orthorhombic Pb2InAlS5 (space group Cmc21, orthorhombic) was studied in DFT-r2SCAN, where its theoretical SOC-corrected minimum direct gap equals 1.68 eV. Within r2SCAN+rVV10, trigonal CsTlSnCl6 (space group P312, trigonal) is found to have a theoretical SOC-corrected minimum direct gap of 3.13 eV. Tl2Ca3Br8 (space group C2/m) was studied in r2SCAN+rVV10, where its theoretical SOC-corrected minimum direct gap equals 4.10 eV. Within r2SCAN+rVV10, monoclinic LaSiTe3 (space group P21/c, monoclinic) is found to have a theoretical SOC-corrected minimum direct gap of 1.64 eV. Within r2SCAN+rVV10, monoclinic InSn3Cl7 (space group C2/m, monoclinic) is found to have a theoretical SOC-corrected minimum direct gap of 2.85 eV. Within r2SCAN+rVV10, KIn2AcBr6 (space group R3) is found to have a theoretical SOC-corrected minimum direct gap of 3.58 eV. Within r2SCAN+rVV10, trigonal Hg3ZrSe2Cl6 (space group P-3m1, trigonal) is found to have a theoretical SOC-corrected minimum direct gap of 3.26 eV. Within r2SCAN+rVV10, triclinic MgAl2TeSe3 (space group P1, triclinic) is found to have a theoretical SOC-corrected minimum direct gap of 2.74 eV. Within r2SCAN+rVV10, orthorhombic YInTe2 (space group Amm2, orthorhombic) is found to have a theoretical SOC-corrected minimum direct gap of 0.12 eV. Within r2SCAN+rVV10, orthorhombic CsYbI3 (space group Pnma, orthorhombic) is found to have a theoretical SOC-corrected minimum direct gap of 0.77 eV. orthorhombic Cs3Cu2I5 (space group Pnma, orthorhombic) was studied in r2SCAN+rVV10, where its theoretical SOC-corrected minimum direct gap equals 2.86 eV. In the lab, it shows a band gap of 3.8 eV (single crystal). normal spinel magnesium orthostannate (space group Fd-3m, cubic) was studied in DFT-r2SCAN, where its theoretical SOC-corrected minimum direct gap equals 2.72 eV. trigonal LiYbAlCl6 (space group P-31c, trigonal) was studied in DFT-r2SCAN, where its theoretical SOC-corrected minimum direct gap equals 0.58 eV. triclinic C13H11N3O2Os (space group P-1, triclinic) was studied in r2SCAN+rVV10, where its theoretical SOC-corrected minimum direct gap equals 2.33 eV. orthorhombic Rb3VTe2Se2 (space group Fmm2, orthorhombic) was studied in r2SCAN+rVV10, where its theoretical SOC-corrected minimum direct gap equals 1.02 eV. Within DFT-r2SCAN, tetragonal Cu2HgS (space group I-42d, tetragonal) is found to have a theoretical SOC-corrected minimum direct gap of 0.84 eV. Within r2SCAN+rVV10, rhombohedral CsTlAg2Br6 (space group R3, rhombohedral) is found to have a theoretical SOC-corrected minimum direct gap of 0.40 eV. rhombohedral TlAgCa2Br6 (space group R3, rhombohedral) was studied in r2SCAN+rVV10, where its theoretical SOC-corrected minimum direct gap equals 3.65 eV. Within DFT-r2SCAN, PbBeSiO4 (space group Cm) is found to have a theoretical SOC-corrected minimum direct gap of 4.28 eV. monoclinic BiSnF5 (space group Cm, monoclinic) was studied in DFT-r2SCAN, where its theoretical SOC-corrected minimum direct gap equals 2.91 eV. monoclinic NaVO2(IO3)2·H2O (space group P21, monoclinic) was studied in r2SCAN+rVV10, where its theoretical SOC-corrected minimum direct gap equals 3.37 eV. trigonal WMoTeSe3 (space group P3m1, trigonal) was studied in r2SCAN+rVV10, where its theoretical SOC-corrected minimum direct gap equals 0.65 eV. orthorhombic potassium difluoroiodate (space group Pca21, orthorhombic) was studied in DFT-r2SCAN, where its theoretical SOC-corrected minimum direct gap equals 4.55 eV. Within r2SCAN+rVV10, monoclinic Rb3ZrTe3 (space group C2/m, monoclinic) is found to have a theoretical SOC-corrected minimum direct gap of 0.81 eV.